DFT results

Compound, Symmetry, System, Functional, Remark, Result
MnTi4Hf, C2/m, -1.2% biaxial strain in the (001) plane, r2SCAN, -, lowest q = 0 optical phonon frequency ν_opt (minus sign if imaginary) 112.5 cm⁻¹
Ir4YCa, F-43m, +2% biaxial strain in the (001) plane, HISS, doubtful: the cell isn't fully relaxed, mean atomic volume 18 Å³/atom
Bi2Mg2Sr, I4/mmm, -, HSE06, -, mean atomic volume 31 Å³/atom
epsilon1-Cu3Ge, -, -, LDA, -, density of states within about 0.2 eV of the Fermi energy 0.278 states/eV per atom